Task: estimate the HSE06 result for TiSi2O6 (space group C222) (P2 order with 33% unlike pairs) (remark: doubtful: it includes the strain energy of another functional's geometry).
Answer: energy relative to the C222 order with 67% unlike pairs 14.59 meV/atom